2H-WSe2, W-site Nb (Nb(W)) by r2SCAN+rVV10 => Bader charge of the Nb atom in charge state -1 1.47 e